Computed values

Compound, Space group, Case, Theory, Remark, Result
quartz (silica), "P3_221, no. 154", "Se on the O site (Se_O), charge -1, spin 1/2, about C1 symmetry, nucleus: O with 2 Si at 1.60 to 1.69 Å, 1.69 Å from the atom with the most spin", HSE06, this charge is never the stable one, isotropic ¹⁷O hyperfine coupling a -103 MHz; axial ¹⁷O hyperfine coupling b (A∥ = a + 2b) -17.5 MHz; quadrupole coupling eQVzz/h of ¹⁷O -4.19 MHz; field-gradient asymmetry η 0.73; net spin on the atom (in its Voronoi cell) 0.117 electrons; net s spin on the atom (in its PAW sphere) 0.011 electrons
monoclinic hafnium oxide, "P2_1/c, no. 14", "Cr on the Hf site (Cr_Hf), charge +1, spin 1/2, about C1 symmetry, nucleus: O with 1 Cr at 2.08 Å and 3 Hf at 2.17 to 2.44 Å, 2.08 Å from the atom with the most spin", r²SCAN on HSE06 geometries, in a test radical the isotropic part was over 25% off the all-electron value, isotropic ¹⁷O hyperfine coupling a 0.32 MHz; axial ¹⁷O hyperfine coupling b (A∥ = a + 2b) 4.61 MHz